Cu on the Si site at the coincidence interface between B20 CoSi(001) and Ti-terminated TiN(111), areal solute density 1/1.15 nm⁻², commensurate 6:15 surface cells, θ = 0°, ε(TiN) = 1.5%, -2.4% by r²SCAN (remark: not checked against measurements; an idealized interface, with no sites tried inside the TiN; r2SCAN probably overstates its magnetism; the host has moments that may be an artifact; the interface was relaxed in a higher electronic state) → ΔE_seg for the lowest-energy segregation site, bulk CoSi substitutional reference (negative = attractive) -0.71 eV